First-principles data

formula; space group; system; method; remark; surface energy [J/m²]
Li3Cd; Fm-3m; (110) surface, 7.0 Å film; PBE+D3; doubtful: it includes the strain energy of another functional's geometry; 0.9